Calculated properties

Calculations on Li6CSe (P-6m2) (at 3 GPa) with RPBE yield a density of states within about 0.2 eV of the Fermi energy of 0.104 states/eV per atom.

Calculations on SnCdTe2 (R-3m) with PBE yield a density of states within about 0.2 eV of the Fermi energy of 0.265 states/eV per atom and an average Fermi velocity of 6.143 10⁵ m/s.

Calculations on WNi2Al (Fm-3m, #225) (using the WRu2Al cell parameters) with PBEsol yield a density of states within about 0.2 eV of the Fermi energy of 0.740 states/eV per atom, an average Fermi velocity of 3.466 10⁵ m/s and a largest single-site spin moment (m_max) of 0.000 μ_B.

With LDA, we obtain for In2PSb (Cm, #8) ((001) in-plane biaxial strain of -1.5%, no out-of-plane cell relaxation) a density of states within about 0.2 eV of the Fermi energy of 0.399 states/eV per atom, an elastic strain energy of 5.214 meV per atom and an average in-plane normal stress (+ tensile, − compressive) of -2.505 GPa.